Calculated properties

According to r²SCAN+U, FeCrF6 in No. 148 has a magnetisation of 0.24 T.
At the r²SCAN+rVV10 level, Cs4CeAc3S8 in No. 166 shows a magnetisation of 0.022 T.